Computed values

the reaction CHNH2* → CNH2* + H* on Al/Sc-terminated Al3Sc(111) was studied in harmonic transition-state theory on r2SCAN+rVV10//rev-vdW-DF2 (remark: the same calculation in rev-vdW-DF2 missed its lab check on barriers), where its log10 of the forward rate constant in s⁻¹ (200 °C) equals 0.1, its log10 of the forward rate constant in s⁻¹ (300 °C) equals 2.5, its log10 of the forward rate constant in s⁻¹ (400 °C) equals 4.2 and its log10 of the backward rate constant in s⁻¹ (300 °C, per site at unit coverages) equals 6.2.